a collision-limit estimate on CCSD(T)//PBE0-D3(BJ) gives the gas-phase reaction NbCl5(py) → NbCl5 + pyridine (py: pyridine) (remark: not checked against measurements) a log10 of an upper bound on the high-pressure rate constant in s⁻¹ (200 °C) of 5.9, a log10 of an upper bound on the high-pressure rate constant in s⁻¹ (300 °C) of 8.1 and a log10 of an upper bound on the high-pressure rate constant in s⁻¹ (400 °C) of 9.7.

ωB97M-V//PBE0-D3(BJ) predicts that the gas-phase reaction Rh(MeCp)(CO)2 + H2 → RhH(CO)2 + MeCpH (remark: not checked against measurements; the saddle lies below the separated products; oxidative addition wasn't searched) has an activation enthalpy at 298 K (one step, from separated reactants) of 153.5 kJ/mol, a Gibbs energy of activation at 298 K and 1 bar (one step, from separated reactants) of 186 kJ/mol, a Gibbs energy of activation at 500 K and 1 bar (one step, from separated reactants) of 210 kJ/mol and a Gibbs energy of activation at 700 K and 1 bar (one step, from separated reactants) of 235 kJ/mol.

RPBE ΔSCF on r²SCAN+rVV10 geometries predicts that a surface Ru atom (bonded to 6 Al and 4 Ru, and to O and Mo of the adsorbate; level with the adsorbate-free surface's top heavy atom) beside intact adsorbed MoO2Cl2 on bare RuAl (110) substrate (θ = 1.00 nm⁻²) (remark: its lab check passed, but had no case like this; partly dissociated, with a bond stretched by over 18%; its calibration, in a metal, may not carry over; at best metastable, as a reacted form is lower) has a core-level Ru 3d5/2 binding energy (from the Fermi level, calibrated to one measured line) of 279.23 eV.

one-shot HSE06 on r²SCAN+rVV10 orbitals and geometries gives a self-standing TiO$_{2}$(111) film of 5 cationic layers derived from the bulk brookite structure (clean slab, indexed to a 9.2 × 5.4 × 5.1 Å bulk cell) (remark: not checked against measurements; these methods wrongly put other TiO2 phases below rutile) an energy relative to the bulk rutile (P42/mnm) phase of 157.6 meV per cation and an energy of the crystal that it was cut from relative to the bulk rutile (P42/mnm) phase of -42.7 meV per cation.